When tetragonal Ir3 Sr1 Ti2 (P4/mmm) is calculated with DFT (r2SCAN), the density of states within about 0.2 eV of the Fermi level is 0.558 states/eV per atom.

We ran HSE12s on orthorhombic SrCuO2 (sheared by +2.4% between the [010] and [001] axes) and found that its density of states within about 0.2 eV of the Fermi level is 0.131 states/eV per atom, its energy relative to the unstrained cell is 2.113 meV/atom and its shear stress is 1.996 GPa.

When orthorhombic Hf1 Ta1 Zn1 (Ima2) is calculated with DFT (LDA), the density of states within about 0.2 eV of the Fermi level is 0.665 states/eV per atom.

When trigonal Al1 Ga3 P2 Sb2 (P3m1) (uniaxial strain ∥ [11-20]: +2%) is calculated with DFT (LDA), the density of states within about 0.2 eV of the Fermi level is 0.055 states/eV per atom.